| Compound | System | Method | Remark | Result |
|---|---|---|---|---|
| step in which adsorbed H2O and adsorbed I react to give adsorbed HI and adsorbed OH on Al/Rh-terminated RhAl(110) | - | rev-vdW-DF2 | not checked against measurements | ΔE of reaction with adsorbates at infinite separation 1.20 eV |
| β-Si3N4(0001) with OH at 6.0 × 10¹⁴ cm⁻² and NH at 6.0 × 10¹⁴ cm⁻² | ordered monolayer of the aminosilane C12H29NSi (O-H* + R-SiMe2(NMe2) → O-SiMe2R* + HNMe2, R = octyl), 1-molecule cell, 2 molecules/nm² | rev-vdW-DF2 | not checked against measurements | average reaction energy per adsorbate (uncoated surface and gas as reference, negative = favourable) -1.30 eV; monolayer formation energy per unit area from the uncoated surface and the gas (negative if favourable) -2.6 eV/nm² |